First-principles data

According to DFT-r2SCAN, Mg2AlNO2 (space group Cmc21) has an εs of 6.7.